{"formula": "Zn₃BeS₄", "sg": "#6", "xc": "r²SCAN", "DOS effective mass of electrons m_de [mₑ]": 0.24, "smallest principal value of the conduction-band effective mass tensor [mₑ]": 0.23, "heaviest principal electron mass [mₑ]": 0.27, "energy separation to the next conduction band at the CBM [eV]": 0.54, "hole density-of-states effective mass [mₑ]": 1.10, "hole effective mass in the lightest direction [mₑ]": 0.49}
{"formula": "RbCrSCl", "sg": "#129", "xc": "r2SCAN+rVV10", "DOS effective mass of electrons m_de [mₑ]": 2.13, "smallest principal value of the conduction-band effective mass tensor [mₑ]": 0.78, "energy separation to the next conduction band at the CBM [eV]": 0.00, "hole density-of-states effective mass [mₑ]": 4.50, "hole effective mass in the lightest direction [mₑ]": 3.95, "energy separation between the highest and second-highest valence bands at the VBM k-point [eV]": 0.62}
{"formula": "RbTlBi₂S₄", "sg": "#10", "xc": "r²SCAN", "DOS effective mass of electrons m_de [mₑ]": 0.26, "smallest principal value of the conduction-band effective mass tensor [mₑ]": 0.19, "heaviest principal electron mass [mₑ]": 0.55, "energy separation to the next conduction band at the CBM [eV]": 0.61, "hole density-of-states effective mass [mₑ]": 0.34, "hole effective mass in the lightest direction [mₑ]": 0.33}
{"formula": "γ-GaSe", "sg": "R3m", "xc": "r2SCAN+rVV10", "DOS effective mass of electrons m_de [mₑ]": 0.33, "smallest principal value of the conduction-band effective mass tensor [mₑ]": 0.24, "heaviest principal electron mass [mₑ]": 0.28, "energy separation to the next conduction band at the CBM [eV]": 1.22, "hole density-of-states effective mass [mₑ]": 0.72, "hole effective mass in the lightest direction [mₑ]": 0.15, "experiment": "GaSe (phase not stated): electron mass = 1.6 m_e (along c), hole mass = 0.5 m_e (density-of-states, approximate value, p-type, Hall constant)"}
{"formula": "Pb₃Ti₂O₇", "sg": "#44", "xc": "r²SCAN", "DOS effective mass of electrons m_de [mₑ]": 5.85, "smallest principal value of the conduction-band effective mass tensor [mₑ]": 1.13, "heaviest principal electron mass [mₑ]": 16.03, "energy separation to the next conduction band at the CBM [eV]": 0.24, "hole density-of-states effective mass [mₑ]": 1.58, "hole effective mass in the lightest direction [mₑ]": 0.43}
{"formula": "RhBr₃ (rhodium bromide)", "sg": "#12", "xc": "r2SCAN+rVV10", "DOS effective mass of electrons m_de [mₑ]": 2.35, "smallest principal value of the conduction-band effective mass tensor [mₑ]": 0.78, "heaviest principal electron mass [mₑ]": 3.11, "energy separation to the next conduction band at the CBM [eV]": 0.26, "hole density-of-states effective mass [mₑ]": 2.26, "hole effective mass in the lightest direction [mₑ]": 1.45}
{"formula": "NaBeSb", "sg": "#194", "xc": "r²SCAN", "DOS effective mass of electrons m_de [mₑ]": 2.08, "smallest principal value of the conduction-band effective mass tensor [mₑ]": 0.43, "heaviest principal electron mass [mₑ]": 0.57, "energy separation to the next conduction band at the CBM [eV]": 0.91, "hole density-of-states effective mass [mₑ]": 1.13, "hole effective mass in the lightest direction [mₑ]": 0.29}
{"formula": "RbSnBr₃ (rubidium tin tribromide)", "sg": "#161", "xc": "r2SCAN+rVV10", "DOS effective mass of electrons m_de [mₑ]": 2.78, "smallest principal value of the conduction-band effective mass tensor [mₑ]": 0.79, "heaviest principal electron mass [mₑ]": 1.19, "energy separation to the next conduction band at the CBM [eV]": 0.12, "hole density-of-states effective mass [mₑ]": 0.56, "hole effective mass in the lightest direction [mₑ]": 0.53}
{"formula": "AgHg₂AlSe₄", "sg": "#121", "xc": "r2SCAN+D4", "DOS effective mass of electrons m_de [mₑ]": 0.07, "minimum interband spacing to the next-higher band over near-edge electron states [eV]": 2.86, "smallest principal value of the conduction-band effective mass tensor [mₑ]": 0.07, "heaviest principal electron mass [mₑ]": 0.08, "energy separation to the next conduction band at the CBM [eV]": 2.95, "hole density-of-states effective mass [mₑ]": 3.91}
{"formula": "Cs2Sn2O3", "sg": "Pmmn", "xc": "r2SCAN+rVV10", "DOS effective mass of electrons m_de [mₑ]": 0.63, "smallest principal value of the conduction-band effective mass tensor [mₑ]": 0.35, "heaviest principal electron mass [mₑ]": 0.69, "energy separation to the next conduction band at the CBM [eV]": 0.01, "hole density-of-states effective mass [mₑ]": 0.32, "hole effective mass in the lightest direction [mₑ]": 0.32}
{"formula": "Cd₂ZnTeO₆", "sg": "#146", "xc": "r²SCAN", "DOS effective mass of electrons m_de [mₑ]": 0.23, "smallest principal value of the conduction-band effective mass tensor [mₑ]": 0.23, "heaviest principal electron mass [mₑ]": 0.24, "energy separation to the next conduction band at the CBM [eV]": 4.24, "hole density-of-states effective mass [mₑ]": 7.54, "hole effective mass in the lightest direction [mₑ]": 3.97}
{"formula": "ScSn₂SbO₈", "sg": "#3", "xc": "r²SCAN", "DOS effective mass of electrons m_de [mₑ]": 0.33, "smallest principal value of the conduction-band effective mass tensor [mₑ]": 0.31, "heaviest principal electron mass [mₑ]": 0.37, "energy separation to the next conduction band at the CBM [eV]": 2.81, "hole density-of-states effective mass [mₑ]": 11.70, "hole effective mass in the lightest direction [mₑ]": 3.62}